{"formula": "MoPt2Au", "sg": "P4/mmm, tetragonal", "xc": "r2SCAN meta-GGA", "ΔE_f [eV per atom]": -0.24}
{"formula": "CuSbSe3", "sg": "Cmc21, orthorhombic", "xc": "r²SCAN+rVV10", "ΔE_f [eV per atom]": -0.12}
{"formula": "LaIr4In", "sg": "F-43m", "xc": "r2SCAN meta-GGA", "ΔE_f [eV per atom]": -0.35}
{"formula": "ScNiZn4", "sg": "Pmma, orthorhombic", "xc": "r2SCAN meta-GGA", "ΔE_f [eV per atom]": -0.30}
{"formula": "FeCuGe4", "sg": "I4/mcm, tetragonal", "xc": "r2SCAN meta-GGA", "ΔE_f [eV per atom]": 0.18}
{"formula": "LaYRh2B2N2", "sg": "P4mm, tetragonal", "xc": "r2SCAN meta-GGA", "ΔE_f [eV per atom]": -1.25}
{"formula": "C22H24CuN6O10", "sg": "P-1, triclinic", "xc": "r²SCAN+rVV10", "ΔE_f [eV per atom]": -0.40}
{"formula": "ZnGa3As4", "sg": "I-42m", "xc": "r2SCAN meta-GGA", "ΔE_f [eV per atom]": -0.34}
{"formula": "YTaGe", "sg": "I4/mmm, tetragonal", "xc": "r2SCAN meta-GGA", "ΔE_f [eV per atom]": -0.66}
{"formula": "LaCoPdSb2", "sg": "P4/nmm, tetragonal", "xc": "r2SCAN meta-GGA", "ΔE_f [eV per atom]": -0.77}
{"formula": "NaHg2Cl5", "sg": "P1", "xc": "r²SCAN+rVV10", "ΔE_f [eV per atom]": -1.11}
{"formula": "Ca2MgPt4Al3", "sg": "P-4m2, tetragonal", "xc": "r2SCAN meta-GGA", "ΔE_f [eV per atom]": -1.04}
{"formula": "Na2Li2MoO4", "sg": "P-1, triclinic", "xc": "r²SCAN+U", "ΔE_f [eV per atom]": -2.00}
{"formula": "TlPu(AsO4)2", "sg": "C2/m", "xc": "r2SCAN meta-GGA", "ΔE_f [eV per atom]": -1.75}
{"formula": "FrAm(SO4)2", "sg": "P-1, triclinic", "xc": "r2SCAN meta-GGA", "ΔE_f [eV per atom]": -2.09}
{"formula": "AcFe2I8", "sg": "Cm, monoclinic", "xc": "r²SCAN+U+rVV10", "ΔE_f [eV per atom]": -0.78}
{"formula": "Sr2MgPd4Zn3", "sg": "P-4m2, tetragonal", "xc": "r2SCAN meta-GGA", "ΔE_f [eV per atom]": -0.60}
{"formula": "Cs2CuPuI6", "sg": "C2/m, monoclinic", "xc": "r²SCAN+rVV10", "ΔE_f [eV per atom]": -1.33}
{"formula": "Sr2Pt3Al8", "sg": "P42/nmc, tetragonal", "xc": "r2SCAN meta-GGA", "ΔE_f [eV per atom]": -0.88}
{"formula": "Na2LiCeBr6", "sg": "P21/c, monoclinic", "xc": "r²SCAN+U", "ΔE_f [eV per atom]": -1.94}
{"formula": "SrMg6Cu2", "sg": "P4/mmm, tetragonal", "xc": "r2SCAN meta-GGA", "ΔE_f [eV per atom]": -0.03}
{"formula": "RbNi4As3", "sg": "P4/mmm, tetragonal", "xc": "r2SCAN meta-GGA", "ΔE_f [eV per atom]": -0.36}
{"formula": "Ca4SnBi2", "sg": "C2/m", "xc": "r²SCAN+rVV10", "ΔE_f [eV per atom]": -0.86}
{"formula": "K3Yb(PO4)2", "sg": "C2/m, monoclinic", "xc": "r2SCAN meta-GGA", "ΔE_f [eV per atom]": -2.73}